We ran vdW-DF2 on Cu2TeI6 (#148) and found that its mean atomic volume is 40.3 Å3/atom.
When Cs2FeGeTe4 (#121) is calculated with r²SCAN, the mean atomic volume is 38.1 Å3/atom.